Simulation summary

formula	space group	system	functional	result	experiment
aluminum	-	-	PBE	average DOS within approximately ±0.2 eV of the Fermi level 0.409 states/eV per atom; ⟨v_F⟩ 14.19 10⁵ m/s; isotropic shear modulus μ (Hill approximation) 27.85 GPa; Young's modulus (Voigt–Reuss–Hill average) 74.73 GPa; Poisson's ratio (Hill) 0.342; speed of sound (longitudinal, polycrystalline) 6.521 km s⁻¹	shear modulus = 26 GPa (fcc), Young's modulus = 70 GPa (fcc), Poisson's ratio = 0.34 (bulk), longitudinal speed of sound = 6260 m/s (from measured elastic properties)
Sn2GeSi	Pmm2	+2% biaxial strain in the (001) plane, other dimensions held	LDA	frequency of the lowest Γ-point optical mode (negative values denote imaginary frequencies) 57.86 cm-1	-
Mg10CdPb	P-62m	-	LDA (VWN)	calculated band-gap energy 0.0 eV	-
Sn2Mg3As2O2	I4/mmm	-	HSE06	calculated band-gap energy 0.0 eV	-
LaCoPdSi2	I-4m2	-	PBEsol	E_form -0.8 eV per atom	-
Ti2TaAg3	P4/mmm	-	LDA	E_form 0.1 eV per atom	-
TaO4	P4/mcc	-	r2SCAN	E_form -1.2 eV per atom	-
NiAs-type barium oxide	P63/mmc	-2.4% uniaxial strain along [1-100], other dimensions held	HSE06@PBE	calculated band-gap energy 3.9 eV	unstrained BaO (phase not stated): band gap = 3.8 eV (123 to 303 K)
SiGe	R-3m	+3% uniaxial strain along [11-20]	Tersoff (force field)	ΔE vs. the undeformed cell 8.427 meV/atom; σ_uniaxial (tensile > 0) 4.246 GPa	-
PbHgS2	R3m	-	PBE	harmonic mean of the directional hole effective masses 0.739 m_0	-
cubic Laves phase HfMo2	-	+1% uniaxial strain along [110], other dimensions held	PBEsol	average DOS within approximately ±0.2 eV of the Fermi level 0.523 states/eV per atom; ΔE vs. the undeformed cell 1.552 meV/atom; σ_uniaxial (tensile > 0) 3.065 GPa	-
Ta2CS	R-3m	-	PET-OMAD-S (machine-learned potential)	c44 66.14 GPa; Poisson's ratio (Hill) 0.349; speed of sound (longitudinal, polycrystalline) 4.840 km s⁻¹; aggregate shear-wave velocity V_S 2.329 km s⁻¹; Debye temperature derived from elastic moduli 327.8 K	-